* Mn<sub>2</sub>C (space group I4/mcm): DFT-HSE06 (remark: doubtful: it relaxed to a cell whose proportions differ from the given one's by over 8%) density of states within about 0.4 eV of the Fermi energy 0.442 states/eV per atom, spin polarisation in the vicinity of the Fermi level -17.48 %, Γ-point frequency of the computational cell's topmost phonon branch 510.9 cm^-1, maximum local spin moment 3.590 μ_B
* ZrNa<sub>2</sub>Rb<sub>2</sub>S<sub>3</sub>Se (space group P1): DFT-PBEsol mean high-frequency relative permittivity 3.170, n<sub>∞</sub> (orientational average) 1.780
* Na<sub>2</sub>RbSbO<sub>4</sub> (space group I-42m), (001) biaxial strain, ε = +2%: DFT-PBEsol atomic volume 17 A^3/atom
* V<sub>2</sub>ZrCaO<sub>8</sub> (space group I-4m2): DFT-PBEsol wavenumber of the lowest-lying optical phonon at the Brillouin zone centre (negative if imaginary) 85.53 cm^-1, Tr(κ<sub>L</sub>)/3 at room temperature 5.954 W/m·K, c-axis lattice thermal conductivity at room temperature 7.364 W/m·K, isotopically pure lattice thermal conductivity κ<sub>pure</sub> at room temperature, averaged over x, y and z 5.973 W/m·K